Within optB88-vdW, a neutral missing tantalum atom (site 1 of 3) in ordered Ta0.75Nb0.25S2 (space group Pmm2, orthorhombic) (24 atoms per supercell) is found to have a N(E) within ~0.4 eV of EF of 0.592 states/eV per atom. A neutral titanium self-interstitial in TiWN (space group P31m, trigonal) (27 atoms per supercell) was studied in GGA-PBE, where its N(E) within ~0.4 eV of EF equals 0.534 states/eV per atom. Within GGA-PBEsol, eta-TiNi3 is found to have a N(E) within ~0.4 eV of EF of 0.319 states/eV per atom. Within r²SCAN, a neutral titanium-on-zirconium antisite in ordered Zr0.75Ti0.25N (space group Pm-3m, cubic) (32 atoms per supercell) is found to have a N(E) within ~0.4 eV of EF of 0.387 states/eV per atom. Within LDA, Co2Ni3Si10 (space group C2/m, monoclinic) is found to have a N(E) within ~0.4 eV of EF of 0.202 states/eV per atom. BeTiB (space group P-6m2) was studied in PW91, where its N(E) within ~0.4 eV of EF equals 0.431 states/eV per atom. Within WC, neutral hydrogen in an interstitial position in Ba2NaOsO6 (space group Fm-3m, cubic) (30 atoms per supercell) (remark: doubtful) is found to have a N(E) within ~0.4 eV of EF of 0.430 states/eV per atom and a near-EF spin polarization of 42.74 %. Within LDA, a neutral cobalt-on-silicon antisite in CaF2-type cobalt disilicide (24 atoms per supercell) is found to have a N(E) within ~0.4 eV of EF of 0.431 states/eV per atom, a net spin magnetisation per cell of 0.007 Bohr magnetons and a largest local spin magnetic moment μ_spin of 0.005 Bohr magnetons. A sheet of TaMoSe2S2 was studied in LDA, where its N(E) within ~0.4 eV of EF equals 0.550 states/eV per atom and its mixing energy relative to isostructural TaMoSe4 and TaMoS4 sheets equals -4.531 meV/atom. 9R lithium was studied in GGA-PBEsol, where its N(E) within ~0.4 eV of EF equals 0.449 states/eV per atom. A neutral missing carbon atom (site 1 of 2) in ordered Si2.5Ge1.5C (space group Cm, monoclinic) (30 atoms per supercell) was studied in GGA-PBEsol, where its N(E) within ~0.4 eV of EF equals 0.185 states/eV per atom. Aluminum on the cadmium site in PbCdTe2 (space group R-3m, rhombohedral) (14.3% Al substitution) was studied in LDA, where its N(E) within ~0.4 eV of EF equals 0.190 states/eV per atom. The (11-20) surface plane of nickeline (nickel arsenide) (9.1 Å thick film) was studied in GGA-PBE, where its N(E) within ~0.4 eV of EF equals 0.583 states/eV per atom. A neutral Hf vacancy in HfZrN2 (space group P-6m2) (36-atom cell) was studied in optB88-vdW, where its N(E) within ~0.4 eV of EF equals 0.274 states/eV per atom. Within GGA-PBE, neutral carbon in an interstitial position in Al2Cu (space group C2/m, monoclinic) (36 atoms per supercell) is found to have a N(E) within ~0.4 eV of EF of 0.342 states/eV per atom. A neutral missing oxygen atom (site 3 of 3) in Ru3IrO8 (space group C2/m, monoclinic) (24 atoms per supercell) was studied in GGA-PBEsol, where its N(E) within ~0.4 eV of EF equals 0.601 states/eV per atom.